With rev-vdW-DF2, we obtain for CoCp2 adsorbed on Co/Si-terminated CoSi(100) precovered with 2.6 N(CH3)2 per nm² (1.56 nm² cell) a shortest C-Co distance (adsorbate C, surface Co) of 2.19 angstrom, a longest intra-adsorbate Co-C bond length of 2.19 angstrom and a maximum C–C bond distance in the adsorbate of 1.46 angstrom.
Calculations on CN* on Al/Co-terminated CoAl(110) precovered with 3.3 I*/nm² (in-plane cell area 0.91 nm²) with rev-vdW-DF2 yield a shortest C-Co distance (adsorbate C, surface Co) of 1.80 angstrom, a shortest C-Al distance (adsorbate C, surface Al) of 2.20 angstrom, a shortest N-Al distance (adsorbate N, surface Al) of 2.21 angstrom, a shortest N-Co distance (adsorbate N, surface Co) of 2.23 angstrom and a C-N bond length of the adsorbed species of 1.23 angstrom.